In2SrGeSi (P3m1) by r2SCAN → absolute value of eQV_zz/h at the germanium nucleus 2.50 MHz, highest nuclear quadrupole resonance frequency of germanium 0.416 MHz, zz component of the Si electric-field-gradient tensor in its principal axis system -0.93 ×10²¹ V/m², asymmetry parameter of the electric field gradient at Si 0.00
Y4HfAs5 (I4/m) by r2SCAN → ρλ figure of merit along the worst transport axis 33.0 ×10⁻¹⁶ Ω m²